{"compound": "Al2O3 on the In-terminated InP(001) surface", "system": "In dangling bond (backed by two P and one O) (charge +1; 0.6 Å into the InP from the interface; nearest its centre are In at 0.0 Å, O at 2.1 Å and O at 2.3 Å) in a stack", "method": "PBEsol on HSE06 geometries", "remark": "atoms' shifts narrowly missed their lab check; one small model of the interface; the defect has rebonded away from its first site", "initial-state Al 2p binding energy shift due to the defect, for a single atom 3.5 Å from the defect centre [eV]": 0.23, "initial-state O 1s binding energy shift due to the defect, for a single atom 3.7 Å from the defect centre [eV]": 0.11, "initial-state In 3d binding energy shift due to the defect, for a single atom 3.8 Å from the defect centre [eV]": 0.24, "initial-state In 3d binding energy shift due to the defect, for a single atom 3.9 Å from the defect centre [eV]": 0.32, "initial-state O 1s binding energy shift due to the defect, for a single atom 4.0 Å from the defect centre [eV]": 0.20, "initial-state In 3d core-electron binding energy shift (ΔCEBE) induced by the defect on one atom lying 4.1 Å from its centre, the lower in value of 2 classes at that radius [eV]": 0.05}
{"compound": "Al2O3 on the As-terminated GaAs(001) surface", "system": "As dangling bond (backed by two Ga) (charge -1; 0.5 Å into the GaAs from the interface; nearest its centre are As at 0.0 Å, Ga at 2.4 Å and Ga at 2.5 Å) in a stack", "method": "PBEsol on HSE06 geometries", "remark": "atoms' shifts narrowly missed their lab check; one small model of the interface", "initial-state Al 2p binding energy shift due to the defect, for a single atom 3.5 Å from the defect centre [eV]": -0.24, "initial-state O 1s binding energy shift due to the defect, for a single atom 3.6 Å from the defect centre [eV]": -0.38, "initial-state Al 2p binding energy shift due to the defect, for a single atom 3.7 Å from the defect centre [eV]": -0.33, "initial-state As 3d binding energy shift due to the defect, for a single atom 3.8 Å from the defect centre [eV]": -0.26, "initial-state O 1s binding energy shift due to the defect, for a single atom 3.8 Å from the defect centre [eV]": -0.27, "initial-state Al 2p binding energy shift due to the defect, for a single atom 3.9 Å from the defect centre [eV]": -0.40}